Simulation summary

With MS-B86bl, we obtain for Si substituting for Al (11-fold site) in CrPt2Al4 [C2/m] (1 in 24) (remark: doubtful: it includes the strain energy of another functional's geometry) a substitutional energy of 1.0 eV.
Calculations on triclinic Mg7ReP4N12 [P1] (intermediate pair) with PBEsol0 yield a theoretical max. energy gap near E_F of 2.751 eV and a theoretical HOMO-LUMO gap of 2.751 eV.
With rVV10, we obtain for a nanosheet of rhombohedral TeSe2 [R-3m] (3L) an E_vac − E_VBM of 5.7 eV.
Calculations on tetragonal FePt4Ni4 [I4/mmm] with r2SCAN+rVV10 yield a cell volume per atom of 13 A^3/atom.
Calculations on a neutral Br monovacancy in trigonal Cs2SrMnBr6 [P-3m1] (30 atoms per supercell) with GGA-PBEsol yield a net spin magnetization integrated over the cell of 14 μB and a largest on-site spin moment of 4.296 μB.
With r²SCAN, we obtain for the (110) surface of Ti4CrN5 [I4/mmm] (8.4 Å film) (remark: not the ground state) a γ_surf of 1.4 J/m².
With r²SCAN, we obtain for orthorhombic Mg4Hf4Sb3As [Amm2] an E_f of -0.5 eV per atom.
Calculations on a neutral As antisite on the In site (site 2 of 4) in rhombohedral ordered InAs0.875Sb0.125 [R3] (32 atoms per supercell) with HISS yield a theoretical max. energy gap near E_F of 0.705 eV and a theoretical HOMO-LUMO gap of 0.705 eV.